According to r²SCAN+rVV10, the reaction O-H* + HfCp2Me2 → O-Hf(C5H5)Me2* + CpH (HfCp2Me2 = bis(cyclopentadienyl)dimethylhafnium) on native oxide of tungsten, modeled as amorphous WO3 with 4.1 OH per nm² (1.46 nm² supercell) (remark: this method missed its lab check on barriers; a higher saddle may lie on the way; an unconfirmed saddle; one patch of a glass that a learned potential made) has a barrier height measured from the adsorbed state of 1.22 eV and an apparent barrier (transition state vs. separated reactants) of 0.27 eV.

According to optB88-vdW//r²SCAN+rVV10, the reaction Mo(C6H6)2 → C12H11Mo* + H* (by C-H scission, on the surface's metal atoms) at a full inhibitor layer of aniline (bound by aniline → C6H6N* + ½ H2; 4.5 per nm²) on clean (100)-oriented TiN surface (1.78 nm² supercell) (remark: not checked against measurements; a spectator ligand has slipped on or left its metal) has a barrier height measured from the adsorbed state of 4.27 eV.

According to rev-vdW-DF2//r²SCAN+rVV10, the reaction Si2H5* + H* → SiH2* + SiH4(g) (elimination from an adsorbed fragment; the group's SiH3 leaves with the other site's H, and its Si atom bonds to that site) at two bonded surface atoms (Si-Si2H5 and Si-H) on otherwise H-covered Si(110) (1.25 nm² cell) (remark: not checked against measurements; a lower path may exist) has an Ea of 2.70 eV and a backward activation energy from the adsorbed product complex of 1.25 eV.

According to HSE06-D3(BJ)//r²SCAN+rVV10, the etch step *HfF + HF(g) → *HfF-F + H (on 1 O) (HF splitting its H-F bond; once the site has reacted with 1 HF) on bare amorphous HfO2 (1.19 nm² cell) (remark: not checked against measurements; one patch of a glass that a learned potential made) has a barrier height measured from the adsorbed state of 0.43 eV, an energy of the transition state relative to the isolated reactants of -0.09 eV and a transition-state energy relative to the final state, ETS − EFS of 0.28 eV.

At the RPBE//r²SCAN+rVV10 level, the ligand transfer F* + HI → I* + HF, which hands I to a top Zr atom (originally bonded to 5 F and 3 O) on F-terminated m-ZrO2(-111) (18.0 F nm⁻²) (1.33 nm² surface cell) (remark: r2SCAN+rVV10 missed its lab check on barriers; a lower path may exist; the starting site has a lower form; the surface is metastable, as it has a lower form) shows a barrier height measured from the adsorbed state of 1.31 eV, an energy of the transition state relative to the isolated reactants of 1.58 eV, a backward barrier from the adsorbed product state of 0.28 eV and an overall activation energy with desorption included, taken as the largest climb from any state to a later one of 1.58 eV.

At the rev-vdW-DF2//r²SCAN+rVV10 level, the reaction MoCl5 → MoCl4* + Cl* on H-covered Ru(0001) (1 ML, fcc sites) (1.01 nm² supercell) (remark: r2SCAN+rVV10 missed its lab check on barriers; crowded by its periodic images; the adsorbed molecule is an ion) shows a barrier height measured from the adsorbed state of 0.39 eV.

According to rev-vdW-DF2//r²SCAN+rVV10, the reaction Ru(acac)2(CO)2 → Ru(acac)(CO)2* + acac* (with further changes of bonds; Ru(acac)2(CO)2 = bis(acetylacetonato)dicarbonylruthenium) on bare C54-TiSi2(001) (1.57 nm² cell) (remark: r2SCAN+rVV10 missed its lab check on barriers; a higher saddle may lie on the way; a lower, reacted state exists; crowded by its periodic images; includes a rearrangement of the surface; its electronic state is in doubt; other bonds change too; the adsorbed molecule has a nearly broken bond; the slab has a lower form) has a barrier height measured from the adsorbed state of 1.16 eV.

According to ωB97M-V//r²SCAN+rVV10, the reaction aniline → NHPh* + H* (by N-H scission) on amorphous Ta2O5 with 4.7 OH per nm² (1.27 nm² cell) (remark: r2SCAN+rVV10 missed its lab check on barriers; one patch of a glass that a learned potential made; the slab has a lower form) has a barrier height measured from the adsorbed state of 1.52 eV and an apparent barrier (transition state vs. separated reactants) of -0.07 eV.

At the HSE06-D3(BJ)//r²SCAN+rVV10 level, the etch step (*O)2SiF2 + CF2(g) → (*O)SiF2-CF2-*O (CF2 inserting into the Si-O back bond) on SiO2 (amorphous, F coverage 4.1 nm⁻²) (site with one Si having initial d(Si–F) = 1.56, 1.58 Å and d(Si–O) = 1.60, 1.61 Å, breaking the 1.61 Å bond, cell area 1.45 nm²) (remark: r2SCAN+rVV10 missed its lab check on barriers; one patch of a glass that a learned potential made; one site of one small amorphous model; the surface is metastable, as it has a lower form) shows a barrier height ΔE‡ above the adsorbed pre-reaction complex of 0.55 eV, an E(TS) − E(separated reactants) of 0.35 eV, a back-reaction barrier of 1.06 eV and an effective activation energy Ea,eff (greatest rise from any state to any later state) of 0.55 eV.

According to r²SCAN+rVV10, the ligand transfer F* + Hacac → acac* + HF, which hands acac to a top Zr atom (originally bonded to 6 F) on β-ZrF4(-111) slab (1.80 nm² surface cell) (remark: this method missed its lab check on barriers; a higher saddle may lie on the way; the barrier may be largely the molecule's release from another site) has a barrier height measured from the adsorbed state of 0.98 eV, an energy of the transition state relative to the isolated reactants of -0.59 eV, a backward barrier from the adsorbed product state of 0.06 eV and an overall activation energy with desorption included, taken as the largest climb from any state to a later one of 1.17 eV.

At the rev-vdW-DF2//r²SCAN+rVV10 level, the reaction H* + H* → H2(g) (recombinative desorption) at the two atoms of one dimer (Ga-H and As-H) on otherwise clean GaAs(001)-c(4×4)α (middle dimer of the dimer group, 1.28 nm² slab cell) (remark: r2SCAN+rVV10 missed its lab check on barriers; the surface rearranged as it relaxed) shows an Ea of 1.18 eV and a backward barrier from the adsorbed products of 1.35 eV.

At the rev-vdW-DF2//r²SCAN+rVV10 level, the reaction Ge (second layer) + Si (top layer) → Ge (top layer) + Si (second layer) (direct exchange between the top two layers; the two bonded atoms swap places directly, with no adatom or vacancy to help) on H-covered Si(001)-2×1 (2.36 nm² cell) (remark: not checked against measurements; a bare dimer is flat rather than buckled in some state; a higher saddle may lie on the way) shows an Ea of 3.42 eV and a reverse barrier height Eb,rev of 3.32 eV.

According to RPBE//r²SCAN+rVV10, the reaction SiMe2(NMe2)2 → C6H17N2Si* + H* (by C-H scission; SiMe2(NMe2)2 = bis(dimethylamino)dimethylsilane) on bare (110) face of molybdenum (1.12 nm² supercell) (remark: r2SCAN+rVV10 missed its lab check on barriers; crowded by its periodic images) has a barrier height measured from the adsorbed state of 0.22 eV.

According to PBE0-D3(BJ) on r²SCAN+rVV10 geometries, the reaction Hf-N + H2O → Hf-OH + H-N of one molecule with one Hf-N bond in amorphous Hf2Si2O5N2 (at one 2.08 Å bond picked for a low transition state and for a low product, with the attacked Hf bonded to 3 N and 2 O, and the leaving N to 1 Si and 2 Hf at angles of 97° and 117° to the bond) (remark: barely checked against measurements; a learned potential made the glass; other bonds change too; probably about 0.2 eV too low, to judge by coupled cluster on molecules; the search is unsure in glasses with a metal; includes the molecule's move from another atom, where it may react more easily; the attacked bond doesn't fully break) has a barrier height from the molecule's lowest-energy configuration adjacent to the bond of 0.19 eV.

At the rev-vdW-DF2//r²SCAN+rVV10 level, the reaction F* + H* → HF(g) (recombinative desorption) at an atom of a step's edge and the lower terrace's nearest (C-F and Si-H) on otherwise H-terminated 4H-SiC(0001) with bilayer steps (2.62 nm² surface cell) (remark: r2SCAN+rVV10 missed its lab check on barriers) shows an Ea of 2.41 eV and a backward barrier from the adsorbed products of 0.52 eV.

At the RPBE//r²SCAN+rVV10 level, the reaction thiophene → C4H4S* (with its ring open) on bare (111) face of copper (0.88 nm² supercell) (remark: r2SCAN+rVV10 missed its lab check on barriers) shows a barrier height measured from the adsorbed state of 1.22 eV and an apparent barrier (transition state vs. separated reactants) of 1.74 eV.